First-principles data

Na<sub>2</sub>Bi<sub>2</sub>Fe<sub>2</sub>O<sub>7</sub> (P-3m1, #164) | PBE+U | maximum atom-resolved spin moment 4.180 μ_B